Calculations on InAs in F-43m (in biaxial tension in (110), equal strains in the plane, free along its normal) with r2SCAN yield a separation of the indium–arsenic neighbours most extended by the load when biaxially strained by 10% of 2.864 Å, a separation of the indium–arsenic neighbours most extended by the load when biaxially strained by 12% of 2.918 Å, a separation of the indium–arsenic neighbours most extended by the load when biaxially strained by 14% of 2.973 Å, a separation of the indium–arsenic neighbours most extended by the load when biaxially strained by 16% of 3.035 Å, a separation of the indium–arsenic neighbours most extended by the load when biaxially strained by 18% of 3.097 Å and a separation of the indium–arsenic neighbours most extended by the load when biaxially strained by 20% of 3.161 Å.